Calculated properties

Calculations on the reaction Cu(P(CH3)3)(acac)* → Cu(acac)* + P(CH3)3* on Al-terminated θ-CuAl2(001) precovered with 5.5 CH3 per nm² (1.83 nm² cell, acac: acetylacetonate) with rev-vdW-DF2 (remark: the saddle has no imaginary mode on a rigid slab; the surface itself rearranges; the layer rearranges into a higher form than its reference, and a lower one may exist; further bonds break past the saddle) yield a copper-phosphorus distance in the activated complex (bond being broken) of 3.51 Å, a transition-state net Bader charge of the adsorbate of -3.45 e and a zero-point energy correction to the forward activation energy of 0.02 eV. Calculations on Hf replacing Mo near the interface of amorphous HfO$_2$ on a single MoS$_2$ layer (3.0 Å into the 2D MoS$_2$ monolayer from interface 2, 6 S nearest neighbours) with HISS (remark: one site in one model; a broken-symmetry spin state) yield an effective correlation energy U_eff at charge state 0 of 0.53 eV and an effective correlation energy U_eff at charge state -1 of 0.50 eV. Calculations on a Ta atom (bonded to 5 N) of intact adsorbed Ta(NMe2)5 on clean α-Al$_2$O$_3$(0001) surface (0.73 nm⁻² coverage) with PBEsol ΔSCF on r2SCAN+rVV10 geometries (remark: its lab check passed, but had no case like this; partly dissociated, with a bond stretched by over 18%; its calibration, in a metal, may not carry over; at best metastable, as a reacted form is lower; less sure for a transition metal in a compound) yield an E$_B$(Ta 4f7/2) (adsorbate-free surface E$_{vac}$ = 0, calibrated to one experimental line) of 30.25 eV. With DFT (r2SCAN), we obtain for interfacial diffusion of Ag at the Ru(0001)/TiN(111) coincidence interface with Ti-terminated TiN (16:13 lattice match, 13.9° rotation, strains of 0.3% and 0.3% in TiN) (remark: this method missed its lab check; an idealized interface) an E$_a$ along [2-1-10], with any defect formation energy included of 3.79 eV, an E$_a$ along [01-10], with any defect formation energy included of 3.79 eV, an activation energy in the easiest direction minus the bulk value of -1.00 eV and a Q$_{gb}$,min − Q$_{bulk}$ + E$_{seg}$ of -1.75 eV.